Formula; Space group; Case; Method; Remark; Result
ScNiAlO4; Imma, no. 74; neutral vacant Ni site, 28-atom supercell; r²SCAN; not the ground state; "total spin moment m_s of the cell 4 μB; largest local magnetic moment (spin contribution) 1.611 μB"
ScSbSe3; P21/m, no. 11; -; rVV10; without LO-TO splitting; highest Γ-point phonon frequency 246 cm-1
W3Se2Te4; P3m1, no. 156; In replacing W (site 2 of 3), site fraction 1/12; r2SCAN+rVV10; -; "a 3.512 Å; lattice constant c 21.28 Å; average distance from the dopant site to its 6 nearest neighbors 2.700 Å; ΔV/V (per-atom volumes) 2.529 %"
CsYMnBr6; P312, no. 149; (11-20) surface plane, film thickness 14.0 Å; r2SCAN+rVV10; -; surface energy γ 0.24 J/m^2
Ti2SnO6; P-31m, no. 162; (11-20) surface plane, film thickness 10.0 Å; GGA-PBEsol; -; calculated E_g 2.26 eV
CaBi2O4; C2/m, no. 12; (010) surface plane, film thickness 8.8 Å; vdW-DF-C09; -; electron affinity 2.98 eV
Sr3CuSn3; P-1, no. 2; -; HSEsol; -; density of states N(E) averaged over approximately E_F ± 0.4 eV 0.269 states/eV per atom
InAsO4; Cmcm, no. 63; Pb replacing In, site fraction 1/8; MACE-MPA-0 (machine-learned potential); -; substitution energy E_sub 1.82 eV